Computed values

A surface Al atom (bonded to 6 Ru and 3 Al, and to S of the adsorbate; level with the adsorbate-free surface's top heavy atom) beside adsorbed atomic S on bare RuAl (110) substrate (coverage 1.00 per nm²) was studied in r2SCAN ΔSCF on r2SCAN+rVV10 geometries (remark: its lab check passed, but had no case like this), where its Al 2p3/2 chemical shift referenced to the substrate's own Al 2p3/2 line equals 0.57 eV, its initial-state component of the Al 2p3/2 binding energy shift with respect to the substrate line equals 0.70 eV and its final-state relaxation term in BE(Al 2p3/2) − BE(substrate Al 2p3/2) equals -0.13 eV.
Within HSE06 ΔSCF on r2SCAN+rVV10 geometries, a surface Al atom (bonded to 3 N, and to C of the adsorbate; 0.1 Å below the adsorbate-free surface's top heavy atom) beside the adsorbed product of the step SiMe3(NMe2) → SiMe3* + NMe2* on bare AlN (10-10) substrate (coverage 1.08 per nm²) (remark: its lab check passed, but had no case like this; the product may have lower forms) is found to have an Al 2p3/2 chemical shift referenced to the substrate's own Al 2p3/2 line of 0.71 eV.
A surface Al atom (bonded to 3 O and F, and to F of the adsorbate; 3.2 Å below the adsorbate-free surface's top heavy atom) beside reacted XeF2 (split into Xe (with no bond to the surface) and 2 × F (on Al)) on amorphous Al2O3 with 7.2 F per nm² (coverage 0.90 per nm²) was studied in HSE06 ΔSCF on r2SCAN+rVV10 geometries (remark: its lab check passed, but had no case like this; one small patch, and a learned potential made the glass; the surface is metastable, as it has a lower form; other products may be lower), where its Al 2p3/2 chemical shift referenced to the substrate's own Al 2p3/2 line equals 1.07 eV.
A surface Al atom (bonded to 8 Ni and 5 Al, and to N of the adsorbate; 2.0 Å below the adsorbate-free surface's top heavy atom) beside reacted NF3 (split into N (on Al and Ni) and 3 × F (on Al)) on bare NiAl (110) substrate (coverage 1.08 per nm²) was studied in RPBE ΔSCF on r2SCAN+rVV10 geometries (remark: its lab check passed, but had no case like this; other products may be lower), where its Al 2p3/2 chemical shift referenced to the substrate's own Al 2p3/2 line equals 0.34 eV.
Within HSE06 ΔSCF on r2SCAN+rVV10 geometries, an Al atom (bonded to 4 Cl) of intact adsorbed Al2Cl6 on hydroxylated α-cristobalite SiO2(101) (single silanols, 4.9 OH/nm²) (coverage 0.61 per nm²) (remark: not checked against measurements; partly dissociated, with a bond stretched by over 18%; at best metastable, as a reacted form is lower) is found to have an Al 2p3/2 core-level shift with respect to Al bound to 4 Cl atoms in gaseous Al2Cl6 of -1.40 eV.